Simulation summary

Crystal	Case	Theory	Remark	Result
fluorinated wurtzite ZnO(10-10) with 11.9 F/nm²	reaction Zn* + 2 F* → Zn vacancy + ZnF2(g) at a top Zn atom (originally bonded to 4 F and 1 O), 1.34 nm² cell	ωB97M-V//r²SCAN+rVV10	not checked against measurements; the surface is metastable, as it has a lower form	energy change on desorption of the etch product 2.68 eV
otherwise hydrogen-terminated Si(110) surface	band of the bend of SiH bonded to Ge and two Si (mixed with the bend of SiH bonded to three Si; 2 modes per cell) at the reacting site after the step SiH2Cl2(g) → SiHCl2* + H* (at two bonded surface atoms (bare Ge and bare Ge)), 1.3 nm² cell	rev-vdW-DF2	the product may have lower forms	intensity-weighted mean harmonic frequency 606 cm-1
amorphous indium gallium zinc oxide with an atomic ratio of In:Ga:Zn = 3:1:2	In atom (bonded to 5 O; 3.98 Å from the defect) at interstitial H (charge -1; as H on metal; nearest metals Zn at 1.8 Å, In at 1.9 Å, Zn at 2.5 Å, In at 2.7 Å and Ga at 3.3 Å)	HSE06 on r²SCAN geometries	such values missed their lab check, which had only other elements; a learned potential made the glass; usually not the lowest form at this charge; includes a lasting rearrangement of the glass	¹¹⁵In C_Q 190 MHz
hydrogen at an interstitial site near the interface of nitrided SiO2 with the polar basal faces of 4H-SiC	1.1 Å into the amorphous SiO2 from interface 1, the Si face, (0001), of 4H-SiC against nitrided SiO2, bonded to 1 C at charge +2, bonded to 1 Si at charge -1	hybrid DFT (HSE06)	one site in one model	net spin magnetic moment in charge state 0 1 μ_B; shortest bond length of the H atom, to C, charge state 0 1.097 Å; partial charge of the hydrogen atom from intrinsic atomic orbitals, charge state 0 0.18 e; Hirshfeld spin population of the most spin-polarized atom, Si, charge state 0 0.53 μ_B